DFT results

* gas-phase ion-pair formation e⁻ + ZnEt(OSiMe3) → Zn(OSiMe3)⁻ + C2H5⁺ + e⁻: PBE0-D3(BJ)//ωB97X-D3(BJ) (remark: not checked against measurements) thermochemical threshold at 0 K 9.19 eV
* gas-phase ion-pair formation e⁻ + SnH3(tBu) → SnH3⁻ + tBu⁺ + e⁻: CCSD(T)//ωB97X-D3(BJ) (remark: not checked against measurements) thermochemical threshold at 0 K 7.51 eV
* gas-phase electron-impact dissociative ionization e + AsH2(NCO) → AsH(NCO)⁺ + H + 2e: ωB97M-V//ωB97X-D3(BJ) (remark: not checked against measurements) thermochemical threshold at 0 K 11.41 eV
* electron-impact cracking of Ru(CO)3(OH2) gas to Ru(CO)2(OH2)⁺ + CO + 2e⁻: B2GP-PLYP-D3(BJ)//ωB97X-D3(BJ) (remark: not checked against measurements) thermochemical threshold at 0 K 8.85 eV
* gas-phase dissociative ionization e⁻ + Al(allyl)3 → Al(allyl)2⁺ + allyl + 2 e⁻: PBE0-D3(BJ)//ωB97X-D3(BJ) (remark: not checked against measurements) thermochemical threshold at 0 K 8.40 eV
* the gas-phase dissociative ionization e⁻ + Ru(allyl)2(cod) → Ru(allyl)(cod) + allyl⁺ + 2 e⁻, cod: 1,5-cyclooctadiene: ωB97M-V//ωB97X-D3(BJ) (remark: not checked against measurements) thermochemical threshold at 0 K 10.47 eV
* gas-phase negative-ion formation process PtBr + e⁻ → Br⁻ + Pt: ωB97M-V//ωB97X-D3(BJ) (remark: not checked against measurements; a ground state's spin is unsure) thermochemical threshold at 0 K -0.34 eV
* the gas-phase dissociative ionization e⁻ + HNiPr2 → NiPr2 + H⁺ + 2 e⁻, parent molecule: diisopropylamine: ωB97M-V//ωB97X-D3(BJ) thermochemical threshold at 0 K 17.42 eV
* gas-phase dissociative ionization e⁻ + Ge(vinyl)3 → Ge(vinyl)2 + C2H3⁺ + 2 e⁻: r2SCAN-D4//ωB97X-D3(BJ) (remark: not checked against measurements) thermochemical threshold at 0 K 11.09 eV
* CHCl2 + H⁺ + 2e⁻ channel in the electron ionization of gas-phase CH2Cl2: PBE0-D3(BJ)//ωB97X-D3(BJ) thermochemical threshold at 0 K 17.50 eV
* the gas-phase dissociative electron attachment e⁻ + WCl3Br → WCl2Br⁻ + Cl: B2GP-PLYP-D3(BJ)//ωB97X-D3(BJ) (remark: not checked against measurements) thermochemical threshold at 0 K 2.12 eV
* ion-pair dissociation of gaseous Zr(NH2) into Zr⁺ and NH2⁻ by electron impact: CCSD(T)//ωB97X-D3(BJ) (remark: not checked against measurements; a ground state's spin is unsure; an atom's spin-orbit lowering may be too small) thermochemical threshold at 0 K 9.94 eV
* the gas-phase dissociative ionization e⁻ + AlH(OMe) → Al(OMe) + H⁺ + 2 e⁻: r2SCAN-D4//ωB97X-D3(BJ) (remark: not checked against measurements) thermochemical threshold at 0 K 15.26 eV
* gas-phase dissociative electron attachment e⁻ + WMe6 → WMe5 + CH3⁻: r2SCAN-D4//ωB97X-D3(BJ) (remark: not checked against measurements) thermochemical threshold at 0 K 1.50 eV
* the gas-phase ion-pair formation e⁻ + RhBr(CO)2 → RhBr(CO)⁻ + CO⁺ + e⁻: r2SCAN-D4//ωB97X-D3(BJ) (remark: not checked against measurements) thermochemical threshold at 0 K 13.22 eV
* Co⁻ + I channel of DEA to gaseous CoI: B2GP-PLYP-D3(BJ)//ωB97X-D3(BJ) (remark: not checked against measurements; includes a large, rough spin-orbit shift) thermochemical threshold at 0 K 1.97 eV
* the gas-phase dissociative ionization e⁻ + GeH(GeH3) → GeH⁺ + GeH3 + 2 e⁻: r2SCAN-D4//ωB97X-D3(BJ) (remark: not checked against measurements) thermochemical threshold at 0 K 10.26 eV
* electron-induced dipolar dissociation of gaseous CI2 into I⁻ and CI⁺: CCSD(T)//ωB97X-D3(BJ) (remark: not checked against measurements) thermochemical threshold at 0 K 7.48 eV
* gas-phase dissociative electron attachment e⁻ + AlH2(OMe) → AlH2 + OCH3⁻: CCSD(T)//ωB97X-D3(BJ) (remark: not checked against measurements) thermochemical threshold at 0 K 3.47 eV
* the gas-phase dissociative ionization e⁻ + TiCl3(NHtBu) → TiCl3⁺ + NHtBu + 2 e⁻: ωB97M-V//ωB97X-D3(BJ) (remark: not checked against measurements) thermochemical threshold at 0 K 12.34 eV
* electron-induced dipolar dissociation of gaseous POF2 into F⁻ and POF⁺: CCSD(T)//ωB97X-D3(BJ) (remark: not checked against measurements) thermochemical threshold at 0 K 11.76 eV
* NH2⁻ + RuCl2 fragmentation channel in DEA to gaseous RuCl2(NH2): PBE0-D3(BJ)//ωB97X-D3(BJ) (remark: not checked against measurements) thermochemical threshold at 0 K 1.63 eV
* gas-phase dissociative ionization e⁻ + dmae → CH2NMe2 + HCHO⁺ + 2 e⁻, parent molecule: 2-dimethylaminoethoxyl radical: ωB97M-V//ωB97X-D3(BJ) (remark: not checked against measurements) thermochemical threshold at 0 K 10.92 eV
* the gas-phase dissociative ionization e⁻ + Al(acac) → Al + acac⁺ (rearranged) + 2 e⁻, acac: acetylacetonato: B2GP-PLYP-D3(BJ)//ωB97X-D3(BJ) (remark: not checked against measurements) thermochemical threshold at 0 K 13.56 eV
* gas-phase ion-pair formation e⁻ + EtCOOH → CH3CH2CO⁺ + OH⁻ + e⁻, parent molecule: propionic acid: PBE0-D3(BJ)//ωB97X-D3(BJ) (remark: not checked against measurements) thermochemical threshold at 0 K 9.87 eV
* gas-phase dissociative ionization e⁻ + YMe2 → YMe⁺ + CH3 + 2 e⁻: B2GP-PLYP-D3(BJ)//ωB97X-D3(BJ) (remark: not checked against measurements) thermochemical threshold at 0 K 8.40 eV
* gas-phase dissociative electron attachment e⁻ + RhCp(py) → RhCp⁻ + pyridine, py: pyridine: ωB97M-V//ωB97X-D3(BJ) (remark: not checked against measurements) thermochemical threshold at 0 K 1.38 eV
* the gas-phase ion-pair formation e⁻ + Si(GeH3)F3 → SiF3⁻ + GeH3⁺ + e⁻: ωB97M-V//ωB97X-D3(BJ) (remark: not checked against measurements) thermochemical threshold at 0 K 8.77 eV
* gas-phase negative ion formation via e⁻ + MnH2 → MnH⁻ + H: B2GP-PLYP-D3(BJ)//ωB97X-D3(BJ) (remark: not checked against measurements) thermochemical threshold at 0 K 2.22 eV
* gas-phase dissociative electron attachment e⁻ + Mo(iPrCp)H → MoH⁻ + iPrCp: r2SCAN-D4//ωB97X-D3(BJ) (remark: not checked against measurements; a ground state's spin is unsure) thermochemical threshold at 0 K 2.40 eV
* gas-phase ion-pair formation e⁻ + BCl3(thf) → BCl3⁻ + THF⁺ + e⁻, thf: tetrahydrofuran: PBE0-D3(BJ)//ωB97X-D3(BJ) (remark: not checked against measurements) thermochemical threshold at 0 K 9.17 eV
* gas-phase dissociative ionization e⁻ + SnH2(tBu) → SnH(tBu)⁺ + H + 2 e⁻: PBE0-D3(BJ)//ωB97X-D3(BJ) (remark: not checked against measurements) thermochemical threshold at 0 K 9.29 eV